Simulation summary

Crystal & Case & Method & Remark & Core-level Zn 2p3/2 binding energy (from the vacuum level of the adsorbate-free surface, calibrated to one measured line) [eV] \\
\hline
hydroxylated wurtzite ZnO(0001) (5.6 bridging OH/nm²) & surface Zn atom (bonded to 3 O, and to N of the adsorbate; 1.1 Å below the adsorbate-free surface's top heavy atom) beside the adsorbed product of the step O-H* + Ga(NMe2)3 → O-Ga(NMe2)2* + HNMe2, coverage 0.92 per nm² & r²SCAN ΔSCF on r²SCAN+rVV10 geometries & its lab check passed, but had no case like this; the slab has an unscreened polarization field; the slab's own field lowers the top's lines by roughly 0.2 eV against the substrate's; its calibration, in a metal, may not carry over; the product may have lower forms; less sure, as electrons probably drifted into a level that the hole pulls down & 1024.31 \\